Computed values

Task: estimate the r2SCAN ΔSCF on r2SCAN+rVV10 geometries result for a surface Co atom (bonded to 9 Co, and to O and Cl of the adsorbate; 0.2 Å above the adsorbate-free surface's top heavy atom) beside intact adsorbed MoOCl4 on bare Co(0001) (coverage 1.19 per nm²) (remark: its lab check passed, but had no case like this; its calibration, in a metal, may not carry over; at best metastable, as a reacted form is lower; about the mean of a spin-split line).
Answer: E_B(Co 2p3/2) (E_F = 0, calibrated to one experimental line) 778.31 eV